Computed values

## C8H12CdN6O4S2 (space group P21/c)
r2SCAN+rVV10 results
bulk modulus: 23 GPa

## La$_{3}$IrPt$_{2}$Sn$_{3}$ (space group P-62m, #189)
DFT (r2SCAN) results
bulk modulus: 105 GPa

## Cr$_{2}$TiSe$_{6}$ (space group C2/m, #12)
r2SCAN+rVV10 results
bulk modulus: 40 GPa

## troilite (FeS) (space group P-62c, #190)
DFT (r2SCAN) results
bulk modulus: 85 GPa
experiment: bulk modulus = 82 GPa (troilite, single crystal, 298 K, DAC XRD compression)

## ZrRhPdCu (space group Pmmm, #47)
DFT (r2SCAN) results
bulk modulus: 186 GPa

## Sc$_{8}$PSe$_{3}$S$_{3}$ (space group R-3m, #166)
DFT (r2SCAN) results
bulk modulus: 86 GPa

## SmMn$_{2}$O$_{5}$ (space group Pbam, #55)
r2SCAN+U results
bulk modulus: 174 GPa

## Ba$_{3}$Sr$_{3}$Sb$_{2}$N$_{2}$ (space group P6$_{3}$/mmc, #194)
r2SCAN+rVV10 results
bulk modulus: 41 GPa

## P$_{2}$Te (space group C2/m, #12)
r2SCAN+rVV10 results
bulk modulus: 31 GPa

## HfTeS$_{4}$ (space group P2/m, #10)
r2SCAN+rVV10 results
bulk modulus: 35 GPa

## PdIn (space group P213)
DFT (r2SCAN) results
bulk modulus: 124 GPa

## Bi$_{2}$Te$_{2}$O$_{7}$ (space group C2/m, #12)
DFT (r2SCAN) results
bulk modulus: 34 GPa

## Ta2CN (space group P4/mmm)
DFT (r2SCAN) results
bulk modulus: 347 GPa

## Fe2Pd6Ag (space group C2/m)
DFT (r2SCAN) results
bulk modulus: 166 GPa

## MgAl$_{4}$S$_{7}$ (space group Pmn2$_{1}$, #31)
DFT (r2SCAN) results
bulk modulus: 27 GPa

## Y$_{5}$Se$_{2}$S$_{5}$ (space group C2/m, #12)
DFT (r2SCAN) results
bulk modulus: 76 GPa